| compound | space group | case | method | remark | result |
|---|---|---|---|---|---|
| CH2NH* dissociation to CHNH* + H* at the (111) surface of molybdenum | - | - | optB88-vdW//rev-vdW-DF2 | the same calculation in rev-vdW-DF2 missed its lab check | activation barrier from the adsorbed reactant 0.61 eV; energy of the transition state relative to the gas-phase reactant -1.72 eV |
| NH2 adsorbate on γ-phase TiAl(110) with Al termination | - | - | RPBE//rev-vdW-DF2 | the same calculation in rev-vdW-DF2 missed its lab check | formation energy (against NH3(g) and H2(g)) -0.60 eV |
| β-Si3N4(0001) with 6.0 NH2 and 6.0 NH per nm² | - | band of the twist of NH2 bonded to two Si (mixed with the Mo-N stretch of N bonded to Mo and Si; one mode per cell) at the reacting site before the step N-MoF5* + NH3 → N-MoF4(NH2)* + HF (earlier: MoF6 binds at N-H and loses F as HF; one surface proton had also moved), 1.5 nm² cell | rev-vdW-DF2 | such values missed their lab check in r2SCAN+rVV10 | harmonic wavenumber 1122 cm-1 |
| clean Cu(110) surface | - | recoil ejection of Cu from the surface, kick 25° from the outward normal at a random open azimuth to the Cu atom, which has 7 Cu-Cu bonds to the surface and is outermost, 0.72 nm² cell at 0 K, one trajectory after a recoil of 6.516 eV | r2SCAN molecular dynamics | - | rise of the Cu (at 13.26 fs) 0.53 Å; rise of the Cu (at 26.16 fs) 1.01 Å; rise of the Cu (at 42.32 fs) 1.55 Å; rise of the Cu (at 57.3 fs) 2.00 Å; rise of the Cu (at 78.98 fs) 2.55 Å; rise of the Cu (at 102.49 fs) 3.05 Å |
| single gas-phase pair of neutral He and Ca atoms | - | lowest unrestricted SCF solution located | scalar-relativistic r2SCAN | - | expectation value of S² (0.25 Å apart) 2.00; expectation value of S² (0.3 Å apart) 2.00; expectation value of S² (0.35 Å apart) 2.00; expectation value of S² (0.4 Å apart) 2.00; expectation value of S² (0.45 Å apart) 2.01; expectation value of S² (0.5 Å apart) 2.01 |
| substitutional fluorine impurity (F_O) in amorphous In-Ga-Zn-O of composition In:Ga:Zn = 5:1:6 | - | averaged over sites, E_F = CBM, ½F2 and ½O2 references | DD-PBE0 | a learned potential made the glass; not checked against measurements; some sites trap no further electrons; some of its traps are shallow in r2SCAN, and may ionise in a larger cell | formation energy (charge -1) 0.26 eV |
| unsupported (0001) nanosheet of 6 cation layers taken from the wurtzite polymorph of AlN (P6_3mc) | - | before adsorption | r2SCAN+rVV10 | not checked against measurements; it may have no barrier to the lower form; only metastable | mean cation Bader charge in cation layer 1 (counted from the polarization's positive face) 2.10 e; mean cation Bader charge in cation layer 2 (counted from the polarization's positive face) 2.42 e; mean cation Bader charge in cation layer 3 (counted from the polarization's positive face) 2.42 e; mean cation Bader charge in cation layer 4 (counted from the polarization's positive face) 2.42 e; mean cation Bader charge in cation layer 5 (counted from the polarization's positive face) 2.42 e; mean cation Bader charge in cation layer 6 (counted from the polarization's positive face) 2.42 e |
| aqueous conversion of [MoO3(C2O4)]²⁻ (distorted trigonal bipyramidal, singlet, ligand bound by 2 carboxyl O) to [MoO3(C2O4)(H2O)]²⁻ (octahedral, singlet, ligand bound by 2 carboxyl O) | - | balanced by liquid water; ligand, in any protonation state: oxalate | r2SCAN-D4/SMD//B3LYP-D4 with no outer waters | not checked against measurements | standard Gibbs energy change at 25 °C 6.2 kJ/mol |
| amorphous In-Ga-Zn oxide (In:Ga:Zn = 2:2:1) | - | Ga atom (bonded to 4 O; to 5 O without the defect; 3.70 Å from the defect) at interstitial H (charge -1; as H on metal; nearest metals Ga at 1.8 Å, Zn at 1.9 Å, In at 2.0 Å, Ga at 3.3 Å and Zn at 3.7 Å) | LAK on r2SCAN geometries | such values missed their lab check; a learned potential made the glass; usually not the lowest form at this charge | quadrupole coupling C_Q of ⁷¹Ga -9.9 MHz |
| reaction Pt(MeCp)(CH3)3* → Pt(MeCp)(CH2)(CH3)2* + H* on Si-terminated PtSi(011) (axes b < a < c) | - | - | harmonic transition-state theory on r2SCAN+rVV10//rev-vdW-DF2 | the same calculation in rev-vdW-DF2 missed its lab check on barriers | log10 of the forward rate constant in s⁻¹ (200 °C) -2.5; log10 of the forward rate constant in s⁻¹ (300 °C) 0.1; log10 of the forward rate constant in s⁻¹ (400 °C) 1.9; log10 of the backward rate constant in s⁻¹ (300 °C, per site at unit coverages) -18.4; log10 of the reaction probability per collision from the gas (300 °C) -7.6 |
| [VOF2(HF)(H2O)2]⁺(aq) = [VOF3(H2O)2](aq) + H⁺(aq) | - | - | ωB97M-V/SMD//B3LYP-D4 with no outer waters and a literature proton hydration energy | this method missed its lab check; the method's mean absolute error on like measurements is 4.1 log units | pKa at 25 °C -20.0; standard Gibbs energy of reaction at 25 °C -114.1 kJ/mol |
| LuB12 | Fm-3m | r2SCAN structure | PBEsol + Boltzmann transport with a constant mean free path | the same calculation in r2SCAN missed its lab check | ordinary weak-field Hall coefficient at 295 K (negative if electron-like) -4.66 ×10⁻¹⁰ m³/C |
| Ir65B35 (amorphous) | - | rapidly cooled from the liquid state | r2SCAN on PBEsol geometries | a learned potential made the glass | rough share of the projected density of states at the Fermi level (on Ir) 97 %; rough share of the projected density of states at the Fermi level (on B) 3 % |
| rutile TiO2 with 2 Y for Ti and 1 O vacancy in 8 formula units | - | lowest arrangement found, (110) film clamped to the lattice of IrO2, space group P1, the ideal rutile cell's axes a ≤ b | DFT-LDA | not checked against measurements; the rutile cell is partly reconstructed; for one orientation of the dopants | lattice constant a 4.334 Å; lattice constant b 4.823 Å; lattice constant c 3.145 Å; volume per formula unit 32.47 Å³; largest deviation of a cell angle from 90° 9.0 degrees |
| SiH2Cl2 adsorbed on Ru(0001), with a quarter layer of O in hcp hollows (2×2) | - | coverage 0.99 per nm², reacted: split into SiHCl (on O and Ru), H (on Ru) and Cl (on Ru), 1 Si-H and 1 Si-Cl bonds opened | r2SCAN+rVV10 | not checked against measurements; other products may be lower | reactive adsorption energy from the gas (negative if exothermic) -2.71 eV |
| bare C54-TiSi2(001) | - | O atom (in ClMoO2; bonded to Mo, and to Ti of the surface) of reacted MoO2Cl2 (split into ClMoO2 (on Si and Ti) and Cl (on Ti)), coverage 0.64 per nm² | PBEsol ΔSCF on r2SCAN+rVV10 geometries | not checked against measurements; the thin slab distorts; the surface is metastable, as it has a lower form; other products may be lower | core-level O 1s binding-energy shift (relative to O bonded to Mo in gaseous MoO2Cl2, after adding the adsorbate-free surface's work function) -4.38 eV |